{"formula": "PdTeS", "sg": "P3m1, #156", "xc": "r2SCAN+rVV10", "3p orbital population per S atom (occupied states)": 4.6, "DOS-weighted average of E − EF over occupied S 3p states [eV]": -3.64}